PBEsol+D3 predicts that CuGaAs2Se6 (P-31c) has a computed energy gap of 0.00 eV.
PBEsol+U predicts that Hf2N2O (I4/mmm) has a computed energy gap of 1.81 eV.
DFT-PBEsol predicts that Ba2AuAg3Ge4 (P-4m2) (pressure: 6 GPa) has a computed energy gap of 0.00 eV.
hybrid DFT (HSE06) predicts that HfTa3SiC2 (Cmcm) (at the lattice parameters of HfZr3SiC2) has a computed energy gap of 0.00 eV.
DFT (r2SCAN) predicts that TiCu2Ga (Fm-3m) has a computed energy gap of 0.00 eV.
WC gives LaFe2AlO6 (P4/mmm) a computed energy gap of 0.00 eV.
DFT (LDA) gives RhAuCd2In2 (P4/mmm) a computed energy gap of 0.00 eV.
r²SCANh gives In5AlP4Sb2 (P3m1) a computed energy gap of 0.18 eV.
DFT-PBEsol predicts that Co3Pd5 (P4/mmm) (-3% (001) biaxial strain) has a computed energy gap of 0.00 eV.
r²SCAN+D3(BJ) predicts that Al2H2FBr3 (P3m1) has a computed energy gap of 1.71 eV.
PBEsol+SOC gives PuTe (Pm-3m) a computed energy gap of 0.00 eV.
DFT (LDA) predicts that Co2C (Pbcn) (at the lattice parameters of Co2N) has a computed energy gap of 0.00 eV.